DFT results

Crystal & Symmetry & System & Theory & Remark & Result \\
\hline
DyCuAs2 & P4/nmm & - & LDA+U & doubtful & density of states within about 0.2 eV of the Fermi energy 0.245 states/eV per atom \\
YScAg₄ & Cmmm & - & r²SCAN & - & density of states within about 0.2 eV of the Fermi energy 0.388 states/eV per atom \\
Ti₈Ta & I4/mmm & - & vdW-DF-C09 & - & density of states within about 0.2 eV of the Fermi energy 1.646 states/eV per atom \\
MgCo4Ge6 & I-42m & (001) surface, 12.9 Å film & GGA-PBEsol & - & density of states within about 0.2 eV of the Fermi energy 0.415 states/eV per atom \\
Cu₈P (1 0 0) & I4/mmm & 7.6 Å film & HISS & - & density of states within about 0.2 eV of the Fermi energy 0.191 states/eV per atom \\
MgLaCuZn & F-43m & (110) surface, 7.3 Å film & r²SCAN+D4+SOC & - & density of states within about 0.2 eV of the Fermi energy 0.813 states/eV per atom \\
YNi₂Sb₂ (1 0 0) & P4/nmm & 8.7 Å film & r²SCAN+rVV10 & - & density of states within about 0.2 eV of the Fermi energy 0.541 states/eV per atom \\
Mg₂Rh₃Si (0 1 0) & Cmmm & 19.0 Å film & HSE06 & - & density of states within about 0.2 eV of the Fermi energy 0.220 states/eV per atom \\
BaIr₈P₄ (1 1 0) & I4/m & 22.0 Å film & r²SCAN & - & density of states within about 0.2 eV of the Fermi energy 0.379 states/eV per atom \\
FeCo3 & R-3m & (11-20) surface, 4.9 Å film & HSE06 & - & density of states within about 0.2 eV of the Fermi energy 0.195 states/eV per atom; spin polarization near E_F 41.54 %; largest on-site spin moment 3.373 Bohr magnetons \\
HfTiNi₂ (1 0 0) & P2₁/m & 14.2 Å film & r²SCAN+rVV10 & - & density of states within about 0.2 eV of the Fermi energy 0.656 states/eV per atom \\
Ta5W4 & I4/mmm & (110) surface, 13.7 Å film & GGA-PBEsol & - & density of states within about 0.2 eV of the Fermi energy 0.857 states/eV per atom \\
Au3Ag4 & C2/m & (100) surface, 12.3 Å film & GGA-PBEsol & doubtful & density of states within about 0.2 eV of the Fermi energy 0.253 states/eV per atom \\
CaAlF₆ & Fm3̄m & - & r²SCAN+D4 & - & density of states within about 0.2 eV of the Fermi energy 1.411 states/eV per atom \\
CrIr5 & P4/mmm & (110) surface, 7.6 Å film & r²SCAN & - & density of states within about 0.2 eV of the Fermi energy 1.218 states/eV per atom; spin polarization near E_F 10.05 %; largest on-site spin moment 3.295 Bohr magnetons \\
Nb₂MoZn (1 1 0) & P4/mmm & 11.5 Å film & TASK & - & density of states within about 0.2 eV of the Fermi energy 0.654 states/eV per atom \\
Sc2MoMn & P4mm & (110) surface, 6.4 Å film & GGA-PBEsol & - & density of states within about 0.2 eV of the Fermi energy 1.008 states/eV per atom \\
Hf2TaAu & P4/mmm & (110) surface, 11.8 Å film & WC & - & density of states within about 0.2 eV of the Fermi energy 0.945 states/eV per atom \\
C38-type manganese aluminum germanide (1 0 0) & - & 3.8 Å film & GGA-PBEsol & - & density of states within about 0.2 eV of the Fermi energy 0.832 states/eV per atom; largest on-site spin moment 2.854 Bohr magnetons \\
BaPt₃ (112̄0) & R3̄m & 6.8 Å film & GGA-PBEsol & - & density of states within about 0.2 eV of the Fermi energy 0.801 states/eV per atom \\
Pd₄Au₂Cu₅ (1 0 0) & C2/m & 12.8 Å film & r²SCAN+SOC & doubtful & density of states within about 0.2 eV of the Fermi energy 0.359 states/eV per atom \\
Ca₃CuIn₃Si₂ (101̄0) & P6̄2m & 18.7 Å film & HSE06 & - & density of states within about 0.2 eV of the Fermi energy 0.243 states/eV per atom \\
AgCuSb (1 0 0) & P4/nmm & 12.5 Å film & r²SCAN & - & density of states within about 0.2 eV of the Fermi energy 0.333 states/eV per atom \\
Pd₆Ag₂B & Fm3̄m & - & WC & - & density of states within about 0.2 eV of the Fermi energy 0.423 states/eV per atom \\
ScCoTiSi₂ (0 1 0) & C2/m & 7.7 Å film & GGA-PBEsol & - & density of states within about 0.2 eV of the Fermi energy 1.002 states/eV per atom \\
VZrCN (112̄0) & R3̄m & 6.2 Å film & r²SCAN & - & density of states within about 0.2 eV of the Fermi energy 0.566 states/eV per atom \\
ScNi₅Al₄ (1 1 0) & P4/mmm & 8.2 Å film & HSE06 & - & density of states within about 0.2 eV of the Fermi energy 0.341 states/eV per atom \\
KRh2P2 & I4/mmm & - & vdW-DF-cx & - & density of states within about 0.2 eV of the Fermi energy 0.327 states/eV per atom \\
MoIr & P4/mmm & (110) surface, 9.7 Å film & SCAN+rVV10 & - & density of states within about 0.2 eV of the Fermi energy 0.825 states/eV per atom \\
Mg₆Pt₂Ag & P3̄m1 & - & HSE12 & - & density of states within about 0.2 eV of the Fermi energy 0.289 states/eV per atom \\
nickel disulfide (NiS₂) & - & (100) thin film, about 9 Å thick, with Se for the outermost S & HSE06 & - & density of states within about 0.2 eV of the Fermi energy 0.472 states/eV per atom \\
MgYAu₄Zn₂ & - & (112̄0) thin film, about 9 Å thick, with Ag for the outermost Au & GGA-PBEsol & - & density of states within about 0.2 eV of the Fermi energy 0.483 states/eV per atom \\